DFT (PBEsol) run on orthorhombic PtSi in Pnma, (100) surface, 5.6 Å film finished: density of states within about 0.2 eV of the Fermi level = 0.555 states/eV per atom
DFT (r2SCAN) run on TaAl(11-20) slab in No. 187, t_film = 8.8 Å finished: density of states within about 0.2 eV of the Fermi level = 0.607 states/eV per atom
r²SCAN+rVV10 run on WGe2(001) slab in No. 139, t_film = 4.1 Å finished: density of states within about 0.2 eV of the Fermi level = 1.121 states/eV per atom
DFT (PBEsol) run on FeB-type YNi in Pnma, (001) surface, 10.8 Å film (remark: doubtful: the k-mesh, or the interpolation on it, may be too coarse) finished: density of states within about 0.2 eV of the Fermi level = 0.682 states/eV per atom
WC run on rhombohedral Bi(11-20) slab in No. 166, t_film = 11.5 Å (remark: doubtful) finished: density of states within about 0.2 eV of the Fermi level = 0.112 states/eV per atom
DFT (PBE) run on PtPdSi2(010) slab in No. 11, t_film = 5.3 Å finished: density of states within about 0.2 eV of the Fermi level = 0.439 states/eV per atom
DFT (PBEsol) run on MnFeNi in P3m1, (11-20) surface, 3.6 Å film (remark: doubtful) finished: density of states within about 0.2 eV of the Fermi level = 1.776 states/eV per atom
DFT (PBE) run on AuCu3-type YSn3(111) slab, t_film = 13.4 Å (remark: doubtful) finished: density of states within about 0.2 eV of the Fermi level = 0.552 states/eV per atom
DFT (LDA) run on PdHg, thin (110)-oriented layer, ca. 11 Å thick, outermost mercury exchanged for iron (remark: doubtful) finished: density of states within about 0.2 eV of the Fermi level = 1.047 states/eV per atom
DFT (PBE) run on L10 NiFe in No. 123 finished: density of states within about 0.2 eV of the Fermi level = 0.614 states/eV per atom, mean Fermi velocity = 4.615 10⁵ m/s, spin polarisation near the Fermi level = -28.54 %, largest spin moment on one atom = 2.558 μB; vs expt.: Fe0.5Ni0.5 (alloy, Fm-3m): ordered moment = 2.54 μB (single crystal, for Fe, 300 K, disordered, neutron scattering)
RPBE run on B2 NiAl(110) slab in No. 221, t_film = 8.1 Å finished: density of states within about 0.2 eV of the Fermi level = 0.493 states/eV per atom
DFT (LDA) run on Pd2SiGe(010) slab in No. 26, t_film = 18.5 Å finished: density of states within about 0.2 eV of the Fermi level = 0.378 states/eV per atom
DFT (PBEsol) run on MnFe2Co in P4mm, (110) surface, 3.9 Å film finished: density of states within about 0.2 eV of the Fermi level = 1.220 states/eV per atom, spin polarisation near the Fermi level = -39.71 %, largest spin moment on one atom = 3.369 μB
rev-vdW-DF2 run on ScIr3, thin (111)-oriented layer, roughly 9 angstroms thick finished: density of states within about 0.2 eV of the Fermi level = 1.026 states/eV per atom
DFT (r2SCAN) run on HfTiGeSi3 in No. 5 finished: density of states within about 0.2 eV of the Fermi level = 0.328 states/eV per atom
DFT (PBEsol) run on AgCuAl2 in No. 47 finished: density of states within about 0.2 eV of the Fermi level = 0.283 states/eV per atom, mean Fermi velocity = 10.46 10⁵ m/s
DFT (PBE) run on Zr2Si(100) slab in No. 140, t_film = 13.1 Å finished: density of states within about 0.2 eV of the Fermi level = 0.730 states/eV per atom
DFT (PBEsol) run on orthorhombic Ti3Sn(001) slab, t_film = 9.4 Å finished: density of states within about 0.2 eV of the Fermi level = 1.375 states/eV per atom
PBE+SOC run on PtPdGeSi(100) slab in No. 31, t_film = 3.6 Å finished: density of states within about 0.2 eV of the Fermi level = 0.567 states/eV per atom
BLYP run on BaPtAs in P213, (001) surface, 6.7 Å film finished: density of states within about 0.2 eV of the Fermi level = 0.328 states/eV per atom
PBE+D3(BJ) run on BaZrTe6 in No. 38, 2D sheet, 1-layer-thick film finished: density of states within about 0.2 eV of the Fermi level = 0.384 states/eV per atom
DFT (r2SCAN) run on LaCu2Ge2 in No. 139 finished: density of states within about 0.2 eV of the Fermi level = 0.266 states/eV per atom
DFT (PBE) run on θ-Al2Cu in I4/mcm finished: density of states within about 0.2 eV of the Fermi level = 0.349 states/eV per atom
DFT (PBE) run on GaHg(001) slab in No. 198, t_film = 11.4 Å finished: density of states within about 0.2 eV of the Fermi level = 0.318 states/eV per atom
DFT (PBE) run on hcp Zn(0001) slab, t_film = 12.4 Å finished: density of states within about 0.2 eV of the Fermi level = 0.228 states/eV per atom
DFT (LDA) run on MoAlSi in P3212, (0001) surface, 4.4 Å film (remark: doubtful) finished: density of states within about 0.2 eV of the Fermi level = 0.309 states/eV per atom
DFT (r2SCAN) run on CaGa2 in No. 194 finished: density of states within about 0.2 eV of the Fermi level = 0.093 states/eV per atom
DFT (PBEsol) run on SbVO4 in No. 119 (remark: not the ground state) finished: density of states within about 0.2 eV of the Fermi level = 0.346 states/eV per atom, spin polarisation near the Fermi level = 67.05 %
DFT (LDA) run on tetragonal FeTe in P4/nmm, sheet, 2 layers finished: density of states within about 0.2 eV of the Fermi level = 0.794 states/eV per atom, spin polarisation near the Fermi level = -5.55 %, largest spin moment on one atom = 1.917 μB
DFT (PBEsol) run on Li3Cd(110) slab in No. 225, t_film = 7.0 Å finished: density of states within about 0.2 eV of the Fermi level = 0.585 states/eV per atom
DFT (r2SCAN) run on rutile VO2(100) slab in No. 136, t_film = 4.5 Å finished: density of states within about 0.2 eV of the Fermi level = 0.953 states/eV per atom
DFT (PBE) run on MnP-type NiSi in Pnma, (100) surface, 10.3 Å film finished: density of states within about 0.2 eV of the Fermi level = 0.415 states/eV per atom